initially bare amorphous Al2O3, after adsorbing 0.9 HCl per nm², reaction HCl(g) → HCl(surface, split or whole), 1.11 nm² cell | RPBE//r2SCAN+rVV10 (remark: not checked against measurements; a rebuilt layer, which a real surface needn't reach; one patch of a glass that a learned potential made) | mean reaction energy (from zero up to this coverage) -2.06 eV
bare Ag(100) following chlorine adsorption, 3.0 × 10¹⁴ cm⁻² Cl added, reaction HCl(g) → Cl(surface) + 1/2 H2(g), 1.33 nm² surface cell | r2SCAN+rVV10 (remark: this method missed its lab check) | mean reaction energy (from zero up to this coverage) -1.22 eV
hydroxylated monoclinic ZrO2(-111), with 4.5 bridging OH per nm², after replacing 4.5 OH per nm² by Br, reaction OH(surface) + 1/2 Br2(g) → Br(surface) + 1/2 O2(g) + 1/2 H2(g), 1.33 nm² cell | rev-vdW-DF2//r2SCAN+rVV10 (remark: not checked against measurements) | mean reaction energy (from zero up to this coverage) 1.66 eV
originally adsorbate-free diamond(100) with rows of non-buckled dimers in 2×1 order, with 11.9 H nm⁻² added by adsorption, reaction H(g) → H(surface), 1.01 nm² surface cell | HSE06//r2SCAN+rVV10 (remark: r2SCAN+rVV10 missed its lab check on metals; r2SCAN+rVV10's magnetism here may be an artefact) | mean reaction energy (from zero up to this coverage) -4.33 eV
bare Ni(110) following hydrogen adsorption, 8.8 × 10¹⁴ cm⁻² H added, reaction 1/2 H2(g) → H(surface), 0.68 nm² surface cell | rev-vdW-DF2//r2SCAN+rVV10 (remark: r2SCAN+rVV10 missed its lab check; its electronic state is in doubt) | mean reaction energy (from zero up to this coverage) -0.42 eV | mean reaction energy (from 5.9 per nm² up to this coverage) -0.37 eV
bare Al(110) following chlorine adsorption, 13.3 × 10¹⁴ cm⁻² Cl added, reaction Cl(g) → Cl(surface), 0.90 nm² surface cell | rev-vdW-DF2//r2SCAN+rVV10 (remark: r2SCAN+rVV10 missed its lab check; a rebuilt layer, which a real surface needn't reach) | mean reaction energy (from zero up to this coverage) -3.65 eV
Si(110) with one H on every top Si atom after H→Cl exchange of 0.8 per nm², reaction H(surface) + HCl(g) → Cl(surface) + H2(g), 1.25 nm² surface cell | RPBE//r2SCAN+rVV10 (remark: r2SCAN+rVV10 missed its lab check on metals) | mean reaction energy (from zero up to this coverage) -0.56 eV
initially unpassivated NiAl(110) with fluorine adsorbed to an areal density of 8.7 atoms/nm², reaction HF(g) → F(surface) + 1/2 H2(g), 0.92 nm² surface cell | rev-vdW-DF2//r2SCAN+rVV10 (remark: r2SCAN+rVV10 missed its lab check; a rebuilt layer, which a real surface needn't reach) | mean reaction energy (from zero up to this coverage) -1.47 eV